DFT results

r2SCAN+D3(BJ) gives ordered In0.25Ga0.5Al0.25Sb (P3m1, trigonal) a theoretical smallest direct gap of 0.292 eV.
RS-DDH predicts that OII-hafnium dioxide (ε_biax = +2.4% in the (001) plane) has a theoretical smallest direct gap of 5.215 eV. When unstrained HfO2 (phase not stated) is measured, the smallest direct gap is 5.9 eV.